DFT results

Calculations on Rb2YBiSe4 [P2/m] with r2SCAN+rVV10 yield a Se 4p PDOS per atom integrated over occupied states of 4.9 and an occupied Se 4p band centre relative to the VBM of -1.53 eV. With r2SCAN+rVV10, we obtain for C11H18O3S2 [P2_1] a mean atoms-in-molecules (AIM) basin volume for C of 7.7 Å^3, a mean atoms-in-molecules (AIM) basin volume for H of 6.5 Å^3, a mean atoms-in-molecules (AIM) basin volume for O of 14.1 Å^3 and a mean atoms-in-molecules (AIM) basin volume for S of 25.8 Å^3. Calculations on ZrRhGa2 [Cmcm] with r2SCAN yield a ħω_p of 4.13 eV, an RMS Fermi velocity of 4.98 ×10⁵ m/s, a figure of merit ρ0λ of 15.9 ×10⁻¹⁶ Ω m², a lowest plasma frequency ωp of 3.20 eV, an ωp,max of 4.85 eV and a ρ0λ along the best axis of 11.4 ×10⁻¹⁶ Ω m². With r2SCAN+rVV10, we obtain for thallium selenoiodide [P4/mnc] a mean atoms-in-molecules (AIM) basin volume for Tl of 32.6 Å^3, a mean atoms-in-molecules (AIM) basin volume for Se of 30.3 Å^3 and a mean atoms-in-molecules (AIM) basin volume for I of 44.5 Å^3. With r2SCAN + spin-orbit coupling, we obtain for Li5BrCl4 [C2/m] a SOC-corrected r2SCAN band gap of 6.37 eV. Calculations on Ba2PdAl4Si3 [P-4m2] with r2SCAN yield an imaginary part of the dielectric constant due to interband transitions at 0.5 eV of 74, an imaginary part of the dielectric constant due to interband transitions at 0.75 eV of 35, an imaginary part of the dielectric constant due to interband transitions at 1 eV of 32, an imaginary part of the dielectric constant due to interband transitions at 1.25 eV of 32, an imaginary part of the dielectric constant due to interband transitions at 1.5 eV of 22 and an imaginary part of the dielectric constant due to interband transitions at 2 eV of 16. With r2SCAN, we obtain for La3Pd2Ga9 [Immm] a real part of the dielectric function at 633 nm of 0.64 and an ε″(633 nm) of 31. Calculations on Ba6In2Sn [Immm] with r2SCAN yield a net spin moment of 0.05 μB per atom.